Computed values

Q: What does HSE06 give for Ta–VO–Sr complex (threefold O site) in HfO2 at Δμ(O) = −1 eV?
A: The depth of the first electron is 1.77 eV, the relaxation energy of the first electron is 1.36 eV, the correlation energy U is 0.286 eV and the binding energy is 2.09 eV.